Simulation summary

BeMg3O4 (space group #121) | PBEsol | c33 162.5 GPa | c44 94.41 GPa | Poisson's ratio (Voigt–Reuss–Hill average) 0.318 | longitudinal wave velocity of the polycrystalline aggregate 8.616 km s⁻¹ | transverse wave speed cT in a polycrystalline solid 4.449 km s⁻¹ | Debye temperature ΘD from the average sound velocity 677.7 K
La2Mn3CoGe4 (space group #21) | HSEsol | DOS near EF (about ±0.4 eV) 0.258 states/eV per atom | spin polarization near the Fermi level -21.94 % | largest on-site spin moment 4.183 Bohr magnetons | energy of mixing ΔE_mix (reference states: LaMn2Ge2 and LaCo2Ge2, both in space group I4/mmm) -29.44 meV per atom